First-principles data

Calculations on CsBeCrF6 in #11 with r2SCAN yield a theoretical gap between occupied and unoccupied bands at the sampled k-points (may overestimate the band gap, reported as 0 below 0.1 eV) of 2.46 eV.
Calculations on Mn7Rh2AgO12 in C2 with PBE+U yield a theoretical gap between occupied and unoccupied bands at the sampled k-points (may overestimate the band gap, reported as 0 below 0.1 eV) of 0.00 eV.
With PBE+U, we obtain for Na4Tl2Fe3O6 in #15 a theoretical gap between occupied and unoccupied bands at the sampled k-points (may overestimate the band gap, reported as 0 below 0.1 eV) of 1.45 eV.
With r2SCAN, we obtain for FeZn3Ge2O8 in #14 a theoretical gap between occupied and unoccupied bands at the sampled k-points (may overestimate the band gap, reported as 0 below 0.1 eV) of 0.00 eV.
Calculations on MgTm2Ni2 in #127 with PBE (remark: 4f levels left out) yield a theoretical gap between occupied and unoccupied bands at the sampled k-points (may overestimate the band gap, reported as 0 below 0.1 eV) of 0.00 eV.
Calculations on Gd2Co3Ge5 in #72 with PBE+U yield a theoretical gap between occupied and unoccupied bands at the sampled k-points (may overestimate the band gap, reported as 0 below 0.1 eV) of 0.00 eV.
With PBE+U, we obtain for Rb2CaCoF6 in #123 a theoretical gap between occupied and unoccupied bands at the sampled k-points (may overestimate the band gap, reported as 0 below 0.1 eV) of 3.12 eV.
Calculations on Ni4SnGeO8 in #216 with r2SCAN yield a theoretical gap between occupied and unoccupied bands at the sampled k-points (may overestimate the band gap, reported as 0 below 0.1 eV) of 1.47 eV.
Calculations on FeSb2F12 in #122 with PBE+U yield a theoretical gap between occupied and unoccupied bands at the sampled k-points (may overestimate the band gap, reported as 0 below 0.1 eV) of 2.62 eV.
With PBE+U, we obtain for Ba2NiGaF9 in #4 a theoretical gap between occupied and unoccupied bands at the sampled k-points (may overestimate the band gap, reported as 0 below 0.1 eV) of 5.09 eV.
With PBE+U, we obtain for Sm2CoMnO6 in P21/c (remark: 4f levels left out) a theoretical gap between occupied and unoccupied bands at the sampled k-points (may overestimate the band gap, reported as 0 below 0.1 eV) of 1.30 eV.
With PBE, we obtain for Nb2Mn4FeCo in #1 a theoretical gap between occupied and unoccupied bands at the sampled k-points (may overestimate the band gap, reported as 0 below 0.1 eV) of 0.00 eV.
Calculations on NaPCrO4 in #148 with r2SCAN yield a theoretical gap between occupied and unoccupied bands at the sampled k-points (may overestimate the band gap, reported as 0 below 0.1 eV) of 0.17 eV.
With PBE, we obtain for LiCo6Pb4 in #166 a theoretical gap between occupied and unoccupied bands at the sampled k-points (may overestimate the band gap, reported as 0 below 0.1 eV) of 0.00 eV.
With r2SCAN, we obtain for Rb3PdCoO4 in #63 a theoretical gap between occupied and unoccupied bands at the sampled k-points (may overestimate the band gap, reported as 0 below 0.1 eV) of 0.98 eV.
Calculations on Na5Ni9O16 in #10 with r2SCAN yield a theoretical gap between occupied and unoccupied bands at the sampled k-points (may overestimate the band gap, reported as 0 below 0.1 eV) of 0.15 eV.